LaVN2 (P3_121) | PBEsol+DMFT | largest lasting moment of a d shell in the paramagnet 0.231 μB | largest instantaneous moment of a d shell 1.686 μB | mass enhancement of the quasiparticles 1.230
MnRhP(001) slab (Pnma), film 7.0 angstroms in thickness | PBEsol+DMFT | largest lasting moment of a d shell in the paramagnet 3.545 μB | largest instantaneous moment of a d shell 3.692 μB
Ca2Fe2Ge2N(010) slab (C2/m), film 3.9 angstroms in thickness | PBEsol+DMFT | largest lasting moment of a d shell in the paramagnet 0.797 μB | largest instantaneous moment of a d shell 1.945 μB | mass enhancement of the quasiparticles 1.791
MnAuAg(100) slab (I4mm), film 8.3 angstroms in thickness | PBEsol+DMFT | largest lasting moment of a d shell in the paramagnet 3.965 μB | largest instantaneous moment of a d shell 4.014 μB